Calculated properties

BiSrK (Pnma); r2SCAN+rVV10; elastic constant C44: 11.9 GPa; elastic constant C55: 12.2 GPa; elastic constant C66: 13.3 GPa
Pd2BaF11 (I4/mcm); DFT (r2SCAN); μ0M: 0.050 T; spin polarization P at the Fermi energy: -97 %
CuY2B4O10 (P21/c); r2SCAN+U; formation energy: -2.94 eV atom⁻¹
FeCr2V (F-43m); DFT (r2SCAN); C_abs/V of a small sphere in water (400–700 nm): 11 μm²/μm³; C_abs/V of a small sphere in water (700–1350 nm): 3.4 μm²/μm³
Bi2TlLiCs2 (Ibam); r2SCAN+rVV10; size of the Li NMR quadrupolar coupling CQ: 0.057 MHz; highest Li NQR frequency: 0.029 MHz; principal component of the electric field gradient at the thallium site: 7.49 ×10²¹ V/m²; EFG asymmetry parameter η at the Tl site: 0.16; principal component of the electric field gradient at the bismuth site: -63.2 ×10²¹ V/m²; EFG asymmetry parameter η at the Bi site: 0.19
Sn3NiBa2 (Fmmm); DFT (r2SCAN); bulk modulus: 43 GPa
KLaTe2 (R-3m); hybrid DFT (HSE06); theoretical band gap: 2.20 eV
GaRb2CsO3 (C2/m); hybrid DFT (HSE06); theoretical band gap: 4.13 eV
V2P3O11 (P-1); r2SCAN+U; valence-band effective DOS at room temperature: 7.9e+20 cm⁻³; energy separation to the next valence band of the same spin: 0.08 eV; energy distance to the opposite-spin VBM: 1.82 eV
U2PaNa3Se6 (C2/m); r2SCAN+rVV10; minimum Pa–Se interatomic distance: 2.90 Å; minimum U–Se interatomic distance: 2.94 Å; minimum Na–Se interatomic distance: 2.98 Å
Zn3Ta (Pm-3m); DFT (r2SCAN); ε2 at 0.5 eV excluding the intraband (Drude) term: 13; ε2 at 0.75 eV excluding the intraband (Drude) term: 18; ε2 at 1 eV excluding the intraband (Drude) term: 20; ε2 at 1.25 eV excluding the intraband (Drude) term: 18; ε2 at 1.5 eV excluding the intraband (Drude) term: 15; ε2 at 2 eV excluding the intraband (Drude) term: 11
BeK2Rb2P2 (R-3m); r2SCAN+rVV10; splitting of the top two valence bands: 0.06 eV
AuPtW (P4/nmm); DFT (r2SCAN); ε2 at 3 eV excluding the intraband (Drude) term: 16; ε2 at 5 eV excluding the intraband (Drude) term: 9.3
YTlCs2Cl6 (P21/c); r2SCAN+rVV10 shifted to the HSE06 gap; index of refraction at 589 nm along a principal axis tilted 10° from a: 1.76; principal refractive index at 589 nm (axis inclined 44° to c): 1.76; refractive index at 589 nm for light polarized along b: 1.77
In3PdIrTi3 (P-6); DFT (r2SCAN); atomic volume: 17.9 Å^3/atom
HfSrF6 (Cmme); DFT (r2SCAN); ρ_calc: 5.79 g/cm3
Al3Mn4Ta2C3 (C2/c); DFT (r2SCAN); occupation n_5d per Ta atom: 3.9; EF-referenced center of mass of the occupied Ta 5d partial DOS: -3.41 eV; occupation n_3d per Mn atom: 5.7; EF-referenced center of mass of the occupied Mn 3d partial DOS: -2.72 eV; occupation n_3p per Al atom: 2.4; EF-referenced center of mass of the occupied Al 3p partial DOS: -4.05 eV
ordered Rb0.25K0.75Cl (Pm-3m); hybrid DFT (HSE06); theoretical band gap: 6.47 eV
A15 OsMo3 (Pm-3n); DFT (r2SCAN); average Mo Bader charge: 0.45 e; average Os Bader charge: -1.36 e
Zr3SiO (Cmcm); DFT (r2SCAN); shear modulus: 92.8 GPa; modulus of elasticity in tension: 234 GPa; ν: 0.26; ρ_calc: 6.40 g/cm3; bulk modulus of elasticity: 161 GPa; AU: 0.40
CoCr2Ti3P6O24 (P1); r2SCAN+U shifted to the HSE06 gap; RI (long-wavelength limit): 1.85; ε_inf: 3.44; index of refraction at 589 nm: 1.83; Δn(λ → ∞): 0.075; optical birefringence at 589 nm: 0.254; lowest photon energy with direct absorption coefficient α_dir ≥ 1 μm⁻¹: 1.89 eV
Cu4U3Ge4 (Immm); DFT (r2SCAN); average U Bader charge: 1.40 e; average Cu Bader charge: -0.19 e; average Ge Bader charge: -0.86 e
UTl2Br6 (P-1); r2SCAN+rVV10; atomic volume: 34.0 Å^3/atom
SrAu6Ga4 (P-6m2); DFT (r2SCAN); minimum Au–Ga interatomic distance: 2.56 Å; minimum Sr–Au interatomic distance: 3.35 Å